[r2SCAN] Ge₅C₃ in No. 115: formation energy from the elements = 1.09 eV/atom
[SevenNet-0 (machine-learned potential)] Ir₃Pd₃PtFe in No. 25: formation energy from the elements = 0.09 eV/atom